Simulation summary

DFT-r2SCAN gives the neutral B interstitial (B<sub>i</sub>) in O<sub>4</sub>TiV (space group Cmmm, No. 65) (24-atom cell) a density of states N(E) averaged over approximately E<sub>F</sub> ± 0.4 eV of 0.269 states/eV per atom, a spin polarisation near the Fermi level of 93.67 %, a net spin magnetic moment per cell of 7 Bohr magnetons and a maximum atom-resolved spin moment of 1.221 Bohr magnetons. DFT-r2SCAN gives a neutral missing Zr atom (VZr) in C<sub>3</sub>Ta<sub>2</sub>Zr (space group Immm, No. 71) (30-atom cell) a density of states N(E) averaged over approximately E<sub>F</sub> ± 0.4 eV of 0.232 states/eV per atom. PBE+D3(BJ) gives CdO<sub>6</sub>Sn<sub>5</sub> (space group Pmm2, No. 25) (remark: doubtful) a density of states N(E) averaged over approximately E<sub>F</sub> ± 0.4 eV of 0.126 states/eV per atom. revPBE gives NbO<sub>6</sub>Sr<sub>2</sub>Ti (space group P4/mmm, No. 123) a density of states N(E) averaged over approximately E<sub>F</sub> ± 0.4 eV of 0.198 states/eV per atom. DFT-PBEsol gives a neutral missing Al atom (VAl) in AlCTaZr (space group P-3m1, No. 164) (32-atom cell) a density of states N(E) averaged over approximately E<sub>F</sub> ± 0.4 eV of 0.444 states/eV per atom. PBE+D3(BJ) gives a neutral missing Te atom (VTe) in Hf<sub>2</sub>SSe<sub>2</sub>Te (space group P3m1, No. 156) (under +1.2% of biaxial strain in the (0001) plane (on the ordered crystal's own axes), 24-atom cell) (remark: doubtful) a density of states N(E) averaged over approximately E<sub>F</sub> ± 0.4 eV of 0.337 states/eV per atom. DFT-PBE gives As-site Ge (GeAs) in silver orthoarsenate (space group P-43n, No. 218) (1 in 4) (remark: doubtful) a density of states N(E) averaged over approximately E<sub>F</sub> ± 0.4 eV of 0.221 states/eV per atom. MS2 gives F substituting for O (4-fold site) in Sr2ZrRuO6 (space group I4/m) (16.7% F) a density of states N(E) averaged over approximately E<sub>F</sub> ± 0.4 eV of 0.236 states/eV per atom, a spin polarisation near the Fermi level of -42.43 %, a net spin magnetic moment per cell of 1.023 Bohr magnetons and a maximum atom-resolved spin moment of 0.802 Bohr magnetons. DFT-PBEsol gives C<sub>2</sub>N<sub>3</sub>Zr<sub>5</sub> (space group R-3m, No. 166) a density of states N(E) averaged over approximately E<sub>F</sub> ± 0.4 eV of 0.261 states/eV per atom. optB88-vdW predicts that a neutral Si vacancy (next to 4 Hf and 4 Si) in C49 HfSi2 (space group Cmcm) (30-atom cell) has a density of states N(E) averaged over approximately E<sub>F</sub> ± 0.4 eV of 0.255 states/eV per atom. GFN1-xTB (tight binding) predicts that Si-site Al (AlSi) (next to 4 Si) in CSi<sub>3</sub> (space group P-4m2, No. 115) (16.7% Al) (remark: doubtful: it relaxed to a cell whose proportions differ from the given one's by over 8%) has a density of states N(E) averaged over approximately E<sub>F</sub> ± 0.4 eV of 0.310 states/eV per atom. DFT-PBE gives a neutral missing Ba atom (VBa) (14-fold site) in Al<sub>5</sub>Ba<sub>5</sub>Pb (space group P-6m2, No. 187) (33-atom cell) a density of states N(E) averaged over approximately E<sub>F</sub> ± 0.4 eV of 0.527 states/eV per atom. DFT-PBE predicts that Sn4Ge3Si3 (space group Imm2) has a density of states N(E) averaged over approximately E<sub>F</sub> ± 0.4 eV of 0.105 states/eV per atom. DFT-PBEsol gives Si substituting for In (site 3 of 3) in PtHgIn (space group P3m1) (1 in 12) a density of states N(E) averaged over approximately E<sub>F</sub> ± 0.4 eV of 0.365 states/eV per atom. rev-vdW-DF2 gives Sb substituting for Te (site 3 of 4) in MoSeTe (space group Pm) (25% Sb) a density of states N(E) averaged over approximately E<sub>F</sub> ± 0.4 eV of 0.457 states/eV per atom. DFT (LDA) predicts that Fe-site Ag (AgFe) in CdI2-type ferrous iodide (25% Ag) has a density of states N(E) averaged over approximately E<sub>F</sub> ± 0.4 eV of 1.099 states/eV per atom, a spin polarisation near the Fermi level of -52.51 %, a net spin magnetic moment per cell of 12.75 Bohr magnetons and a maximum atom-resolved spin moment of 3.483 Bohr magnetons. DFT-PBEsol gives a neutral missing Se atom (VSe) (next to 1 Al and 3 Ni) in AlLiNi<sub>4</sub>Se<sub>8</sub> (space group I-4m2, No. 119) (28-atom cell) a density of states N(E) averaged over approximately E<sub>F</sub> ± 0.4 eV of 0.620 states/eV per atom. rev-vdW-DF2 gives Si<sub>3</sub>Ti<sub>2</sub>Zr<sub>3</sub> (space group P6<sub>3</sub>/mcm, No. 193) a density of states N(E) averaged over approximately E<sub>F</sub> ± 0.4 eV of 0.594 states/eV per atom. DFT-PBEsol gives Nb-site Sc (ScNb) in NbO<sub>4</sub>Zr (space group P-4m2, No. 115) (under -2.4% of biaxial strain in the (001) plane, 1 in 4) (remark: doubtful) a density of states N(E) averaged over approximately E<sub>F</sub> ± 0.4 eV of 0.338 states/eV per atom. rSCAN predicts that AlB2-type yttrium diboride (space group P6/mmm, No. 191) has a density of states N(E) averaged over approximately E<sub>F</sub> ± 0.4 eV of 0.293 states/eV per atom. DFT-PBEsol gives CaCu<sub>4</sub>Zn (space group Cmmm, No. 65) a density of states N(E) averaged over approximately E<sub>F</sub> ± 0.4 eV of 0.412 states/eV per atom. DFT-PBE gives Li-site Mg (MgLi) in Hg<sub>3</sub>Li (space group P6<sub>3</sub>/mmc, No. 194) (under +1.2% of biaxial strain in the (0001) plane, 25% Mg) (remark: doubtful) a density of states N(E) averaged over approximately E<sub>F</sub> ± 0.4 eV of 0.271 states/eV per atom. DFT-PBEsol predicts that Ti2Cr6CN3 (space group C2) (remark: doubtful: the average over energy may be far from the value at the Fermi level itself, and can even change the other way) has a density of states N(E) averaged over approximately E<sub>F</sub> ± 0.4 eV of 0.903 states/eV per atom. DFT-PBE predicts that Ti-site Bi (BiTi) in a sheet of titanium diselenide (14.3% Bi) has a density of states N(E) averaged over approximately E<sub>F</sub> ± 0.4 eV of 0.196 states/eV per atom. DFT-PBEsol predicts that Ag<sub>2</sub>Ba<sub>2</sub>CS (space group P-6m2, No. 187) has a density of states N(E) averaged over approximately E<sub>F</sub> ± 0.4 eV of 0.207 states/eV per atom. DFT-PBE predicts that CoNi<sub>3</sub>Si<sub>8</sub> (space group Pmmm, No. 47) has a density of states N(E) averaged over approximately E<sub>F</sub> ± 0.4 eV of 0.188 states/eV per atom. r2SCAN+D3(BJ) predicts that C-site F (FC) (site 3 of 4) in C<sub>7</sub>Ta<sub>5</sub>Zr<sub>2</sub> (space group C2/m, No. 12) (1 in 21) has a density of states N(E) averaged over approximately E<sub>F</sub> ± 0.4 eV of 0.256 states/eV per atom. DFT-PBE predicts that Mg<sub>3</sub>NiO<sub>4</sub> (space group Pm-3m, No. 221) (remark: not the ground state) has a density of states N(E) averaged over approximately E<sub>F</sub> ± 0.4 eV of 0.216 states/eV per atom and a maximum atom-resolved spin moment of 1.039 Bohr magnetons. DFT (LDA) predicts that Au substituting for Pt (6-fold site) in Pt2HgSe3 (space group P-3m1) (25% Au) has a density of states N(E) averaged over approximately E<sub>F</sub> ± 0.4 eV of 0.271 states/eV per atom. GFN1-xTB (tight binding) predicts that Si3CGe2 (space group I-4m2) has a density of states N(E) averaged over approximately E<sub>F</sub> ± 0.4 eV of 0.087 states/eV per atom. AM05 gives BiN<sub>2</sub>STa (space group P-6m2, No. 187) a density of states N(E) averaged over approximately E<sub>F</sub> ± 0.4 eV of 0.154 states/eV per atom. optB88-vdW predicts that a neutral Zr-on-Mo antisite defect (ZrMo) in MoS<sub>4</sub>Zr (space group P-6m2, No. 187) (24-atom cell) (remark: doubtful: the average over energy may be far from the value at the Fermi level itself, and can even change the other way) has a density of states N(E) averaged over approximately E<sub>F</sub> ± 0.4 eV of 0.385 states/eV per atom.